Calculated properties

When 1L-HfOBr2 in the NbOI2-type phase (lowest form kept from a search in a 2×1 cell, on the polar form's lattice, space group Pmm2) is calculated with r2SCAN+rVV10 (remark: not checked against measurements; it has no polar well; only roughly relaxed, and may have returned to the polar or another known form), the relative energy vs. the polar state is -7 meV per 8-atom cell, the magnitude of the vacuum-level offset between its two sides is 0.00 V and the thickness t between the top and bottom planes of atoms is 3.79 Å.
When an NbOI2-type monolayer of NbOFCl (F above, Cl below) (in a form with the cell's two metals shifted opposite ways, on the polar form's lattice) is calculated with r2SCAN+rVV10 (remark: not checked against measurements), the relative energy vs. the polar state is 0.93 meV per 8-atom cell.
We ran r²SCAN on 1L-TiOI2 in the NbOI2-type phase (paraelectric reference structure, own optimized lattice constants) (remark: not checked against measurements) and found that its relative energy vs. the polar state is 105.34 meV per 8-atom cell.
When an NbOI2-type monolayer of NbOClI (Cl above, I below) (paraelectric reference structure, lattice constants of the ferroelectric phase) is calculated with PBEsol (remark: not checked against measurements), the relative energy vs. the polar state is 8.98 meV per 8-atom cell.
When 1L-ZrOF2 in the NbOI2-type phase (paraelectric reference structure, lattice constants of the ferroelectric phase) is calculated with r²SCAN (remark: not checked against measurements; it has no polar well), the relative energy vs. the polar state is 0.0 meV per 8-atom cell.
When 1L-TiOF2 in the NbOI2-type phase (lowest form kept from a search in a 1×2 cell, on the polar form's lattice, space group P2/c) is calculated with r2SCAN+rVV10 (remark: not checked against measurements; the polar form is unstable; only roughly relaxed, and may have returned to the polar or another known form), the relative energy vs. the polar state is -47.00 meV per 8-atom cell, the magnitude of the vacuum-level offset between its two sides is 0.00 V and the thickness t between the top and bottom planes of atoms is 3.04 Å.
When 1L-NbOCl2 in the NbOI2-type phase (at +4% strain along the halogen-bridged axis with the other axis held, in a form with no polar shift, on the polar form's lattice) is calculated with HSE06 on r2SCAN+rVV10 geometries (remark: not checked against measurements), the relative energy vs. the polar state is 69.79 meV per 8-atom cell.